| Formula | System | Method | Remark | Quadrupole coupling C_Q of ¹¹⁵In [MHz] |
|---|---|---|---|---|
| a-InGaZnO<sub>4</sub> at a low density of 5.53 g/cm³ | In atom (bonded to 4 O; to 5 O without the defect; 2.54 Å from the defect) at an O vacancy holding one H (charge +1; as H on metal; the missing O was bonded to 4 In; nearest metals In at 2.2 Å, In at 2.3 Å, In at 2.5 Å, In at 2.5 Å and Ga at 3.5 Å) | HSE06 on r2SCAN geometries | such values missed their lab check, which had only other elements; a learned potential made the glass | 304 |